r2SCAN+rVV10, against HSE06's band edges predicts that Al in an interstitial position in Ga2BiP [I-42d, tetragonal] has a depth of the deepest CTL from the closest band edge of 0.17 eV.